DFT results

We ran r2SCAN on BaPtCl₄ in I-4m2 and found that its r2SCAN band gap without spin-orbit coupling is 2.25 eV.

We ran r2SCAN on K2Zn2O3 in P21/c and found that its r2SCAN band gap without spin-orbit coupling is 2.03 eV.

We ran r2SCAN on SrLaCoO₄ in I4mm and found that its r2SCAN band gap without spin-orbit coupling is 0.40 eV.

We ran r2SCAN on β-glycine (C₂H₅O₂N) in P2₁ and found that its r2SCAN band gap without spin-orbit coupling is 5.66 eV.

When InSnF3 in Cmcm is calculated with r2SCAN, the r2SCAN band gap without spin-orbit coupling is 1.84 eV.

We ran r2SCAN on Sr₅V₂N₆ in C2/c and found that its r2SCAN band gap without spin-orbit coupling is 0.48 eV.

We ran r2SCAN on C₁₃H₁₉AlCl₂N₂ in C2/c and found that its r2SCAN band gap without spin-orbit coupling is 3.73 eV.

We ran r2SCAN on C₉H₁₆N₃O₂P in P2₁ and found that its r2SCAN band gap without spin-orbit coupling is 4.18 eV.

When Ag3IBr2 in Imm2 is calculated with r2SCAN, the r2SCAN band gap without spin-orbit coupling is 1.59 eV.

When C7H3NO6U in P212121 is calculated with r2SCAN, the r2SCAN band gap without spin-orbit coupling is 2.92 eV.

We ran r2SCAN on Th(HSO₄)₂(SO₄) in P-1 and found that its r2SCAN band gap without spin-orbit coupling is 5.18 eV.

When C8H8Cl4N4Pt in Cmce is calculated with r2SCAN, the r2SCAN band gap without spin-orbit coupling is 2.38 eV.